Simulation summary

We ran RPBE on Si substituting for W at the coincidence interface of tetragonal WSi2(110) with Ta-terminated WC-type TaN(0001) (one antisite atom per 0.71 nm², matched at 4:9 surface cells, rotated by 0.2°, TaN strained by 3.1% and 2.3%) (remark: not checked against measurements; an idealized interface, with no sites tried inside the TaN) and found that its segregation energy from a substitutional site in bulk WSi2 (negative if bound) (most stable site) is -3.54 eV.